Calculated properties

a-InGaZnO (In:Ga:Zn = 2:1:3), O atom (bonded to 2 In and 1 Zn; 2.91 Å from the defect) at interstitial H (charge -1; as H on metal; nearest metals Ga at 1.6 Å, In at 1.9 Å, Zn at 2.7 Å, Zn at 3.0 Å and Ga at 3.2 Å)
functional: DFT-r2SCAN
remark: such values missed their lab check; a learned potential made the glass; usually not the lowest form at this charge
quadrupole coupling C_Q of ¹⁷O: 4.74 MHz
field-gradient asymmetry η: 0.55

diamond-cubic Ge (Fd-3m), Bi on Ge's site next to a vacancy of Ge, in its lowest form at each charge
functional: DFT-r2SCAN
remark: the spin is unsure
transition level above valence band (-1/-2): 0.29 eV
pressure coefficient of the transition level's height above the valence band (-1/-2): 5 meV/GPa
pressure coefficient of the transition level's depth below the conduction band (-1/-2): 42 meV/GPa

zinc-blende aluminum arsenide, C at the As position paired with the As vacancy, charge 0, Cs symmetry, atom: the defect's C, with 4 Al as neighbours
functional: DFT-r2SCAN
remark: the defect has a further local mode, which wasn't calculated
single-atom (Einstein) wavenumber (stiffest axis, with all other atoms held): 623 cm-1
single-atom (Einstein) wavenumber (middle axis, with all other atoms held): 561 cm-1
single-atom (Einstein) wavenumber (softest axis, with all other atoms held): 533 cm-1

MoI4 + (CH3)2NNH2 → Mo(CH3N(CH3)NH)I3 + HI (protonolysis, gas phase)
functional: ωB97X-D3(BJ)
reaction entropy at 298 K and 1 bar: -13.8 J/(mol K)
zero-point contribution to the reaction enthalpy: -13.8 kJ/mol

SiO2 on Si0.75Ge0.25(001) strained to Si, Si dangling bond (backed by two Si and one Ge, a centre of the Pb family) near the interface, 0.9 Å into the Si0.75Ge0.25 from interface 1, total charge -1, reaction: Si-H → bare Si + H in a nearby bond
functional: DFT-r2SCAN
remark: one path at one site in one model; the bonds that change differ from those named; the products have a lower arrangement; only H's modes are counted; the same calculation in HSE06 missed its lab check
zero-point correction to the forward barrier (with hydrogen): -0.123 eV
zero-point correction to the forward barrier (with deuterium): -0.087 eV
zero-point correction to the reverse barrier (with hydrogen): -0.049 eV
zero-point correction to the reverse barrier (with deuterium): -0.035 eV
zero-point correction to the reaction energy (with hydrogen): -0.074 eV
zero-point correction to the reaction energy (with deuterium): -0.052 eV

WCl6* on Si-terminated tetragonal WSi2(112) with Cl* preadsorbed at 6.4 nm⁻², simulation cell of 1.24 nm² in the surface plane
functional: rev-vdW-DF2
remark: this method missed its lab check on clean surfaces; the surface itself rearranges; it may split as it lands; a ligand has nearly left the adsorbed molecule; the layer has a lower arrangement that the search missed; may include a further rebuilding of the surface
adsorption energy (negative if bound): -0.69 eV

the gas-phase dissociative electron attachment e⁻ + TeH(NEt2) → Te(NEt2)⁻ + H
functional: PBE0-D3(BJ)//ωB97X-D3(BJ)
remark: not checked against measurements
thermochemical threshold energy at 0 K: 0.82 eV

clean β-Ga2O3 (010) surface after reconstruction, recoil ejection of Ga from the surface, one trajectory, Ga atom with 4 Ga-O bonds to the surface, 0.29 Å down from the highest atom, given 15.52 eV at 25° from the outward surface normal, random unshadowed azimuth, cell area 1.37 nm², T = 0 K
functional: r²SCAN molecular dynamics
rise of the Ga (at 82.35 fs): 3.51 Å
rise of the Ga (at 99.75 fs): 4.04 Å
rise of the Ga (at 118.31 fs): 4.55 Å
rise of the Ga (at 137.75 fs): 5.06 Å

the reactant complex of the gas-phase abstraction Ti(N(CH3)2)2Cl2 + H → Ti(CH3NCH2)(N(CH3)2)Cl2 + H2, doublet
functional: PW6B95-D3(BJ)//ωB97X-D3(BJ)
remark: not checked against measurements
enthalpy at 298 K relative to the separated reactants: -1.1 kJ/mol

otherwise adsorbate-free Ge(001)-(2×1), reaction F* + H* → HF(g) (recombinative desorption) at facing atoms of two dimer rows (Ge-F and Sn-H), 2.56 nm² slab cell
functional: RPBE//r²SCAN+rVV10
remark: not checked against measurements
reaction energy (to the separated products): 0.38 eV
reaction energy (to the adsorbed products, before desorption): 0.31 eV
desorption energy of the gaseous product: 0.07 eV

amorphous Ga-Zn oxide (Ga:Zn = 5:1), O atom (bonded to 1 Ga and 2 Zn; 3.28 Å from the defect) at an O vacancy holding one H (charge +1; as H on metal; the missing O was bonded to 3 Ga and 1 Zn; nearest metals Ga at 1.7 Å, Ga at 2.1 Å, Ga at 2.3 Å, Zn at 2.8 Å and Ga at 3.5 Å)
functional: HSE06 on r²SCAN geometries
remark: such values missed their lab check; a learned potential made the glass
quadrupole coupling C_Q of ¹⁷O: 5.17 MHz

Zn diffusion along the coincidence interface of Cu(111) with Ru(0001), 13:12 surface unit cells, twist angle 16.1°, in-plane strain in Ru of -2.7% and -2.7%
functional: RPBE
remark: the same calculation in r2SCAN missed its lab check; an idealized interface
activation energy including any defect formation (along [-101]): 1.40 eV
activation energy including any defect formation (along [1-21]): 1.40 eV
activation energy in the easiest direction minus the bulk's: -0.24 eV
activation energy in the easiest direction minus the bulk's, plus the segregation energy: -0.38 eV

Na atom inserted into amorphous Mo2C, largest interstitial voids as initial sites, relaxed, arithmetic mean over sites
functional: DFT-r2SCAN
remark: a learned potential made the glass
Bader charge of Na (at rest): 0.75 e
Bader volume of Na (at rest): 6.5 Å³
magnetic moment of Na (at rest): 0 μB
distance from Na to its nearest atom (at rest): 2.27 Å

a-Si2N2O slab carrying 1.7 NH2, 3.4 OH and 3.4 NH per nm² of surface, etch step (*O)Si(OH)3 + H2O(g) → *OH + Si(OH)4(g) (H2O breaking the last Si-O back bond, with a neighbouring group of the surface as the proton's relay; once the site has reacted with 2 H2O), surface Si with pre-reaction bonds to O of 1.62, 1.63, 1.63 and 1.68 Å, of which the 1.68 Å one breaks, lateral cell area 1.18 nm²
functional: rev-vdW-DF2//r²SCAN+rVV10
remark: r2SCAN+rVV10 missed its lab check on barriers; a barrierless path may exist; a higher saddle may lie on the way; its edge-sharing tetrahedra may be unusually reactive; one patch of a glass that a learned potential made; one site of one small amorphous model; the saddle covers only a later part of the step; the surface is metastable, as it has a lower form
activation barrier (from the adsorbed state): 0.71 eV
transition-state energy (relative to the separated reactants): 0.04 eV

SnSSe/PtSe2 heterobilayer (SnSSe on top, ordered Se-Sn-S from the bottom) at the midpoint between the AbC AcB and AbC BaC stackings, anion positions in capital letters, lowest plane first, strained to remove the lattice mismatch
functional: r²SCAN+rVV10
remark: not checked against measurements
energy relative to AbC AcB stacking: 11.91 meV per unit cell
interlayer spacing between the facing atomic planes: 3.250 Å
electrostatic potential step (vacuum above minus below): -205.6 mV

Ru substituting for Ti at the coincidence interface of C54 TiSi2(001) with Ta-terminated WC-type TaN(0001), 1 solute per 1.38 nm², 7:19 surface-cell coincidence, twist 4.2°, TaN strain -1.2% and -1.8%, axes set so that a < b < c
functional: DFT-r2SCAN
remark: this method missed its lab check; an idealized interface, with no sites tried inside the TaN; the host has moments that may be an artifact; the conductor would break within itself first
Rice-Wang change in the work of separation per solute atom (negative if embrittling) (solute on the TiSi2 fracture surface): -0.26 eV
change in the work of separation per area (solute on the TiSi2 fracture surface): -0.03 J/m²

transition state 3 for the F⁻-mediated scission of the Si–Ge bond in Si(OH)2F–GeH3 (model cluster for SiGe) in water, 3 further explicit waters, etchant at 1 mol/L, associative path; at this point: H transfer
functional: ωB97M-V/SMD//B3LYP-D4
intrinsic atomic orbital charge on the central Si: 2.02 e
intrinsic atomic orbital charge on the leaving Ge: -0.14 e

first transition state in the aqueous cleavage of the Ge-Ge bond of Ge(OGeH3)3-GeH3 (a cluster model of germanium under its native oxide) by HF, 3 further explicit waters, etchant at 1 mol/L, associative path; at this point: Ge-F forms and 2 H transfers
functional: B3LYP-D4/C-PCM
Ge-Ge distance (bond to the leaving group): 2.425 Å
magnitude of the imaginary frequency: 530 cm-1
Ge-F distance (forming bond): 2.664 Å
angle between the forming bond and the bond to the leaving group: 71 degrees

TiO2(001) (anatase, hydroxylated, terminal OH at 4.7 nm⁻²), surface O atom (bonded to Ti, and to Ti of the adsorbate; level with the adsorbate-free surface's top heavy atom; one of 2 alike) beside the adsorbed product of the step (O)2TiCl2* + H2O → (O)2TiCl(OH)* + HCl (earlier: TiCl4 binds at O-H and loses Cl as HCl, then the grafted group loses Cl as HCl to another O-H), surface coverage 0.78 nm⁻²
functional: r²SCAN+rVV10
remark: the real surface's full reconstruction is left out; the product may have lower forms
bond length O-Ti: 1.80 Å
bond length O-Ti (to the adsorbate): 1.78 Å

non-crystalline Ga-Zn oxide of metal composition Ga:Zn = 1:1, O atom (neighbours Ga at 1.87 Å (which has 4 O), Ga at 1.89 Å (4 O), Ga at 1.91 Å (3 O); 2.98 Å from the defect) at an O vacancy (charge 0; the missing O was bonded to 1 Ga and 2 Zn; nearest metals Ga at 1.4 Å, Zn at 1.5 Å, Zn at 1.8 Å, Ga at 3.3 Å and Ga at 3.4 Å)
functional: r²SCAN with half a core hole
remark: such values missed their lab check; a learned potential made the glass
shift of the onset of the O K-edge absorption (relative to the same atom without the defect): -0.92 eV
shift of the centroid of the O K-edge absorption (relative to the same atom without the defect): -0.05 eV

gaseous CoF, name: cobalt monofluoride
functional: binary-encounter-Bethe (BEB) theory on G0W0 levels//ωB97X-D3(BJ)
remark: not checked against measurements; a ground state's spin is unsure; spin-contaminated
electron-impact ionization rate coefficient (Maxwellian electrons, kT = 2 eV): 2e-16 m³/s
electron-impact ionization rate coefficient (Maxwellian electrons, kT = 3 eV): 1.3e-15 m³/s
electron-impact ionization rate coefficient (Maxwellian electrons, kT = 5 eV): 7.5e-15 m³/s
electron-impact ionization rate coefficient (Maxwellian electrons, kT = 10 eV): 3.6e-14 m³/s

SiHCl3* → SiCl3* + H* on Co/Si-terminated CoSi(100) with 3.2 Me-amd per nm², 1.56 nm² cell, Me-amd: N,N'-dimethylacetamidinate
functional: harmonic transition-state theory on r²SCAN+rVV10//rev-vdW-DF2
remark: the same calculation in rev-vdW-DF2 missed its lab check on clean surfaces' barriers; the layer has a lower arrangement that the search missed; a lower path may have been missed; the saddle is mainly another motion than the bond's breaking; the slab's lower magnetic state isn't used; may be too fast, as any rise to the separated fragments isn't counted
log10 of the forward rate constant in s⁻¹ (200 °C): 6.5
log10 of the forward rate constant in s⁻¹ (300 °C): 7.3
log10 of the forward rate constant in s⁻¹ (400 °C): 7.9
log10 of the reaction probability per collision from the gas (300 °C, if the layer doesn't block it): -3.8

bare GaAs (110) substrate, surface As atom (bonded to 3 Ga, and to Al of the adsorbate; 0.2 Å below the adsorbate-free surface's top heavy atom) beside intact adsorbed AlMe2(OiPr), surface coverage 0.74 nm⁻²
functional: PBEsol ΔSCF on r²SCAN+rVV10 geometries
remark: its lab check passed, but had no case like this; its calibration, in a metal, may not carry over
core-level As 3d5/2 binding energy (from the vacuum level of the adsorbate-free surface, calibrated to one measured line): 45.87 eV

antipolar Pbca ZrO2 (001) slab in vacuum (6 cation layers), indexed on a 10.1 × 5.3 × 5.1 Å cell, bare, doped with 2 N for O and 1 O vacancy per 53 Å² cell, dopants in the outermost cation layer
functional: PBEsol on r²SCAN+rVV10 geometries
remark: the same calculation in r2SCAN+rVV10 missed its lab check; includes a lasting rearrangement of the host; the doped film is only metastable with the dopants in the middle; includes a rearrangement of a face with the dopants in the middle
segregation energy from the film's middle (negative if favorable): -0.524 eV per N